Calculated properties

Task: estimate the r²SCAN+U+rVV10 result for Co2RbCsBr8 (space group P-1).
Answer: size of the Rb NMR quadrupolar coupling C_Q 3.25 MHz, highest ν_NQR(Rb) 1.63 MHz, Co-site V_zz 15.6 ×10²¹ V/m², (V_xx − V_yy)/V_zz at the Co site 0.13, size of the Co NMR quadrupolar coupling C_Q 158 MHz and highest ν_NQR(Co) 33.8 MHz

Task: estimate the DFT (r2SCAN) result for Ca2Ba3Ge2N6 (space group C2/c).
Answer: size of the Ge NMR quadrupolar coupling C_Q 36.4 MHz and highest ν_NQR(Ge) 5.89 MHz

Q: What does r²SCAN+U give for CrGaF5 (space group C2/c)?
A: The size of the Cr NMR quadrupolar coupling C_Q is 24.2 MHz and the highest ν_NQR(Cr) is 12.4 MHz.

Q: What does DFT (r2SCAN) give for Al3Ru2Mg (space group P4/mmm)?
A: The size of the Ru NMR quadrupolar coupling C_Q is 3.33 MHz and the highest ν_NQR(Ru) is 1.00 MHz.

Task: estimate the DFT (r2SCAN) result for ordered In0.5Ga0.5F2 (space group C2/c).
Answer: size of the Ga NMR quadrupolar coupling C_Q 10.7 MHz and highest ν_NQR(Ga) 5.56 MHz

Q: What does DFT (r2SCAN) give for LaMgCu2Zn2 (space group P-3m1)?
A: The size of the Mg NMR quadrupolar coupling C_Q is 2.56 MHz, the highest ν_NQR(Mg) is 0.769 MHz, the Cu-site V_zz is 3.01 ×10²¹ V/m², the (V_xx − V_yy)/V_zz at the Cu site is 0.00, the size of the Cu NMR quadrupolar coupling C_Q is 16.0 MHz and the highest ν_NQR(Cu) is 8.02 MHz.

Q: What does DFT (r2SCAN) give for Mo2NbTi6 (space group P-3m1)?
A: The size of the Mo NMR quadrupolar coupling C_Q is 9.95 MHz and the highest ν_NQR(Mo) is 2.99 MHz.

Task: estimate the r²SCAN+U result for BaMn2Am2O7 (space group I4/mmm).
Answer: size of the Mn NMR quadrupolar coupling C_Q 5.34 MHz and highest ν_NQR(Mn) 1.60 MHz

Q: What does r²SCAN+U give for CsMnP2O8 (space group C2/m)?
A: The size of the Mn NMR quadrupolar coupling C_Q is 13.2 MHz, the highest ν_NQR(Mn) is 3.49 MHz, the P-site V_zz is -2.95 ×10²¹ V/m² and the (V_xx − V_yy)/V_zz at the P site is 0.16.

Q: What does r²SCAN+rVV10 give for Bi2SbS4Br (space group C2/m)?
A: The size of the Sb NMR quadrupolar coupling C_Q is 13.2 MHz, the highest ν_NQR(Sb) is 3.50 MHz, the Br-site V_zz is -18.1 ×10²¹ V/m², the (V_xx − V_yy)/V_zz at the Br site is 0.74, the size of the Br NMR quadrupolar coupling C_Q is 135 MHz and the highest ν_NQR(Br) is 73.5 MHz.

Task: estimate the r²SCAN+U result for SnCoLa2O6 (space group C2/m).
Answer: size of the Co NMR quadrupolar coupling C_Q 98.3 MHz, highest ν_NQR(Co) 20.5 MHz, Sn-site V_zz -2.03 ×10²¹ V/m² and (V_xx − V_yy)/V_zz at the Sn site 0.66

Q: What does DFT (r2SCAN) give for BaVO6P (space group P21/c)?
A: The size of the V NMR quadrupolar coupling C_Q is 9.04 MHz, the highest ν_NQR(V) is 1.89 MHz, the P-site V_zz is -2.77 ×10²¹ V/m² and the (V_xx − V_yy)/V_zz at the P site is 0.87.

Task: estimate the DFT (r2SCAN) result for In3AsS2 (space group Immm).
Answer: size of the S NMR quadrupolar coupling C_Q 0.972 MHz and highest ν_NQR(S) 0.558 MHz

Q: What does DFT (r2SCAN) give for Al2Zn2Ti3 (space group Immm)?
A: The size of the Al NMR quadrupolar coupling C_Q is 8.39 MHz and the highest ν_NQR(Al) is 2.50 MHz.

Task: estimate the r²SCAN+rVV10 result for GaYbRbTe3 (space group Cmcm).
Answer: size of the Ga NMR quadrupolar coupling C_Q 20.0 MHz and highest ν_NQR(Ga) 11.4 MHz

Task: estimate the DFT (r2SCAN) result for Pd2SrSi2 (space group Fddd).
Answer: size of the Pd NMR quadrupolar coupling C_Q 73.2 MHz, highest ν_NQR(Pd) 19.7 MHz, Si-site V_zz 5.36 ×10²¹ V/m² and (V_xx − V_yy)/V_zz at the Si site 0.31